Calculated properties

Calculations on Rb4OF2 [Pbam] with r²SCAN+rVV10 yield an electric field gradient V_zz at O of 1.86 ×10²¹ V/m², an O-site field-gradient asymmetry parameter of 0.09, an O quadrupolar coupling magnitude of 1.15 MHz, an O NQR frequency ν_NQR (highest line) of 0.345 MHz, an electric field gradient V_zz at F of -0.55 ×10²¹ V/m² and a F-site field-gradient asymmetry parameter of 0.96.